Computed values

At the RPBE on rescaled r²SCAN geometries level, the H-N pair (interstitial H and interstitial N) in CuAl2 in I4/mcm (θ phase structure, 96-site supercell, 4.45 Å apart, sharing no host neighbours, H beside 2 Al, N beside 4 Al) (remark: not checked against measurements) shows a binding energy of the complex (positive if association is favoured) of 0.023 eV. At the transition-state theory on ωB97M-V//r²SCAN+rVV10 level, the reaction O-H* + Ru(tmm)(CO)3 → O-Ru(CO)3(tmm·H)* (Ru(tmm)(CO)3 = tricarbonyl(trimethylenemethane)ruthenium) at a full inhibitor layer of trimethoxy(propyl)silane (bound by Si(nPr)(OMe)3 + H* → SiC5H13O2* + CH4O; 2.8 per nm²), less one molecule per cell, on amorphous SiO₂ with 4.1 OH/nm² (1.45 nm² supercell, gas pressure 10 Pa) (remark: not checked against measurements; an unconfirmed saddle; one patch of a glass that a learned potential made; the slab has a lower form; with estimated vibrations) shows an activation energy for reaction out of the adsorbed state from the Arrhenius equation at 250 °C of 1.53 eV, a log10 of the rate constant from the adsorbed state in s⁻¹ at 250 °C of -2.6, a lg(k_rev/s⁻¹), T = 250 °C of 1.7 and a log10 of the gross forward rate per site in s⁻¹ at 250 °C, not corrected for the reverse reaction of -8.6. At the RPBE at r²SCAN's lattice level, the complex formed by a Li substitutional on Zn and a Si substitutional on Ga (LiZn–SiGa) in monoclinic InGaZnO₄ (indium gallium zinc oxide) in P2/m (Ga and Zn arranged in rows, defect of C1 symmetry in the 0 charge state) shows an average distance between the defect Si atom and 4 neighboring O atoms of 1.679 Å. At the LAK on r²SCAN geometries level, 4H-SiC (P63mc) with P on 2.78% of the Si sites (1.3×10²¹ cm⁻³) (periodic array of neutral dopants, site beside 4 C (quasi-cubic), at the undoped r2SCAN lattice, site symmetry 3m, no spin-orbit coupling) (remark: not checked against measurements; another form is close in energy, and other methods may prefer it) shows a number of free electrons per dopant atom of 1.